Simulation summary

Within SevenNet-l3i5 (machine-learned potential), PtMo (space group P-6m2) is found to have a formation energy of -0.18 eV per atom.
MgAl2CGe (space group P3m1) was studied in DFT-PBEsol (remark: doubtful: it includes the strain energy of another functional's geometry), where its formation energy equals 0.15 eV per atom.
Within PET-OMat-S (machine-learned potential), Al<sub>3</sub>CuNi (space group P3m1) is found to have a formation energy of -0.43 eV per atom.
Within DFT-r2SCAN, InAlN2 (space group Cm) is found to have a formation energy of -0.78 eV per atom.
TiGe (space group F-43m) was studied in r2SCAN+rVV10, where its formation energy equals 0.37 eV per atom.
Within DFT-PBEsol, SnGaAlO<sub>5</sub> (space group P2/m) (remark: doubtful: it includes the strain energy of another functional's geometry) is found to have a formation energy of -2.16 eV per atom.
Within DFT-PBEsol, TlHgTe (space group Pnma) is found to have a formation energy of -0.12 eV per atom.
Ga<sub>2</sub>In<sub>2</sub>AsSb<sub>3</sub> (space group Pmm2) was studied in DFT-r2SCAN, where its formation energy equals -0.25 eV per atom.
InAuCl<sub>4</sub> (space group R-3m) was studied in PET-OMat-S+D3(BJ) (machine-learned potential), where its formation energy equals -0.80 eV per atom.
NiKS<sub>6</sub>I (space group P312) was studied in BLYP (remark: doubtful: it includes the strain energy of another functional's geometry), where its formation energy equals 0.10 eV per atom.
Within DFT-PBE, NiCuIn (space group P63/mmc) is found to have a formation energy of 0.03 eV per atom.
CuAu (space group P-6m2) was studied in PBE+D3(BJ) (remark: doubtful: it includes the strain energy of another functional's geometry), where its formation energy equals 0.06 eV per atom. Measurements on CuAu (CuAu I, P4/mmm) find a formation enthalpy of -17.9 kJ/mol (298 K).
Within vdW-DF-C09, Sb<sub>10</sub>Se<sub>3</sub> (space group R-3m) is found to have a formation energy of -0.11 eV per atom.
PbSe (space group P63/mmc) was studied in rev-vdW-DF2, where its formation energy equals -0.52 eV per atom. When PbSe (Fm-3m) is measured, the formation enthalpy is -102.9 kJ/mol (298 K).
NaAgPdH4 (space group P4/nmm) was studied in WC (remark: doubtful: it includes the strain energy of another functional's geometry), where its formation energy equals -0.04 eV per atom.
PbNbSr<sub>2</sub>O<sub>6</sub> (space group P4/mmm) was studied in DFT-PBE (remark: doubtful: it includes the strain energy of another functional's geometry), where its formation energy equals -2.27 eV per atom.